First-principles data

Sr4Fe4O11 (space group Pmm2, #25) was studied in r2SCAN, where its formation energy equals -2.33 eV atom⁻¹.
Within r2SCAN, K2Be2MnTe4 (space group I222, #23) is found to have a volume of 28.8 Å^3/atom.
NbPb8Se (space group P3m1) was studied in r2SCAN, where its formation energy equals -0.13 eV atom⁻¹.
Eu2SiN3H (space group Immm, #71) was studied in HSE06, where its calculated smallest valence-to-conduction band separation at the same k-point equals 1.50 eV and its theoretical density equals 7.97 g cm⁻³.
Within PBE, V7S8 (space group P-3m1, #164) is found to have a net spin moment of 0.07 μB per atom.
Within PBE, BaCuAs (space group P63/mmc) is found to have a volume of 25.5 Å^3/atom.
Within r2SCAN, CsNaCdO2 (space group Pnma, #62) is found to have an electronic dielectric permittivity ε_el (r2SCAN meta-GGA) of 3.82.
Within r²SCAN+rVV10, AgCuI2 (space group P-42m, #111) is found to have a volume of 28.4 Å^3/atom.
Cs3NiO3 (space group P21/m, #11) was studied in r2SCAN, where its formation energy equals -1.28 eV atom⁻¹.
Rb2PdI5 (space group Cmmm, #65) was studied in r²SCAN+rVV10, where its net spin moment equals 0.00 μB per atom.
Mn2OBr2 (space group I4/mmm, #139) was studied in r²SCAN+U, where its largest site-resolved magnetic moment equals 4.08 Bohr magnetons, its saturation magnetization equals 0.00 T and its energy advantage of parallel spin alignment over the best alternative arrangement equals -102.7 meV per magnetic atom.
Within PBE, Y4Cu7Be2Si7 (space group P4mm, #99) is found to have a formation energy of -0.53 eV atom⁻¹.